When diffusion of the interstitial H along the Σ9 (221)[1-10] symmetric tilt grain boundary in CsCl-type NiAl is calculated with r2SCAN (remark: not checked against measurements), the energy of the defect at the boundary minus that of the same defect in bulk NiAl is -0.57 eV.
When the reaction MoO2Cl2 → MoO2Cl* + Cl* at a full inhibitor layer of ethanethiol (bound by EtSH → C2H5S* + ½ H2; 5.9 per nm²) on clean (110) surface of molybdenum (surface cell area 1.54 nm², p = 10 Pa) is calculated with transition-state theory on optB88-vdW//r2SCAN+rVV10 (remark: not checked against measurements; from a constrained structure, not a true saddle; the adsorbed precursor is ionized, so this holds only at about one per cell; the top may be a constrained point on the way into the layer; with estimated vibrations), the common logarithm of the forward reaction rate coefficient (per second, from the adsorbed state) at 400 °C is 2.9.
When Ag at the Σ5 (210)[001] symmetric tilt grain boundary in fcc Ir (1.21 solute atoms per nm²) is calculated with RPBE (remark: the same calculation in r2SCAN missed its lab check), the impurity segregation energy at its preferred segregation site, relative to its preferred site in bulk iridium (negative if bound) is -1.02 eV.
When Pd3Bi (Pmma) (r2SCAN structure, axes c < b < a) is calculated with r2SCAN + spin-orbit coupling, the specific Sharvin conductance, (001) plane is 0.447 ×10¹⁵ S/m², the specific Sharvin conductance, (100) plane is 0.333 ×10¹⁵ S/m², the specific Sharvin conductance, (010) plane is 0.296 ×10¹⁵ S/m², the specific Sharvin conductance, (110) plane is 0.312 ×10¹⁵ S/m², the specific Sharvin conductance, (101) plane is 0.437 ×10¹⁵ S/m² and the specific Sharvin conductance, (011) plane is 0.387 ×10¹⁵ S/m².
When the gas-phase reaction Si(iBu)Cl3 → SiCl3 + iBu is calculated with a collision-limit estimate on CCSD(T)//PBE0-D3(BJ) (remark: not checked against measurements), the maximum possible log10 k∞ at 200 °C, k∞ in s⁻¹ is -22.0, the maximum possible log10 k∞ at 300 °C, k∞ in s⁻¹ is -14.6 and the maximum possible log10 k∞ at 400 °C, k∞ in s⁻¹ is -9.4.
We ran LDA on rutile TiO2 with 1 Ti replaced by B and 1 by Ta in a supercell of 8 formula units (lowest-energy configuration found, relaxed to zero stress, space group P1, parent rutile axes with a ≤ b) (remark: the same calculation in PBEsol on the r2SCAN+rVV10 structure missed its lab check) and found that its optical dielectric constant along the a axis is 6.23, its high-frequency dielectric constant along b is 6.41 and its clamped-ion dielectric constant in the c direction is 7.30.
We ran r2SCAN on r2SCAN+rVV10 geometries on the reaction Si-CH3 + CH3OH → Si-OCH3 + CH4 of one molecule with one Si-CH3 bond in amorphous Si36N22C28H54 (SiCN:H, [H] = 39 at.%) (for one representative 1.86 Å Si–C bond, attacked Si coordinated by 3 N and 1 C, leaving C by 3 H and 1 Si, at 109°, 112° and 113° to the breaking bond) (remark: not checked against measurements; the glass is a bond-switching model) and found that its insertion energy of the intact molecule from the gas phase to a site beside the bond in the empty glass is -0.30 eV.
We ran ωB97M-V//ωB97X-D3(BJ) on the gas-phase dissociative ionization e⁻ + CoMe(CO)3 → CoMe(CO)2 + CO⁺ + 2 e⁻ (remark: not checked against measurements; the double hybrid and the other functionals disagree; a ground state's spin is unsure) and found that its thermodynamic threshold energy at 0 K is 14.99 eV.
When the reaction chain-C6* → CCCCC* + C* on Ni-terminated δ-Ni2Si(100) (axes b < a < c) (chain-C6: a chain of bare carbon atoms) is calculated with RPBE//rev-vdW-DF2 (remark: not checked against measurements), the reaction energy with each species adsorbed separately is 1.09 eV.
We ran HISS on a Si_3≡C• defect near the interface of SiO2 on the polar faces of 4H-SiC (0.8 Å into the 4H-SiC from interface 2, the C face, (000-1), of 4H-SiC against SiO2, total charge 0, reaction: C-H + H2O → C-OH + H2) (remark: one path at one site in one model; an end point may not be fully relaxed; not checked against measurements) and found that its energy of the transition state with respect to a lone neutral passivated site and a free H2O molecule is 6.57 eV and its final-state energy EFS measured from the neutral passivated site and gas-phase H2O at infinite separation is 2.48 eV.
When the 14 O atoms (those within 4 Å of the defect) at an O vacancy (charge 0; the missing O was bonded to 1 In and 3 Zn; nearest metals Zn at 1.8 Å, Zn at 1.8 Å, Zn at 1.8 Å, In at 2.2 Å and Zn at 3.1 Å) in a-In-Zn-O (cation ratio In:Zn = 1:3) is calculated with r2SCAN (remark: not checked against measurements; a learned potential made the glass; includes a lasting rearrangement of the glass), the initial-state ⟨EB(defect) − EB(no defect)⟩ for the O 1s level of the same atoms is 0.00 eV.
When the gas-phase dissociative electron attachment e⁻ + MoCpCl(CO) → MoCp(CO)⁻ + Cl is calculated with B2GP-PLYP-D3(BJ)//ωB97X-D3(BJ) (remark: not checked against measurements; a ground state's spin is unsure), the thermodynamic threshold energy at 0 K is 3.78 eV.